First-principles data

We ran DFT-r2SCAN on LaHo3S6 (P21/m) and found that its distance to the next valence band is 0.36 eV.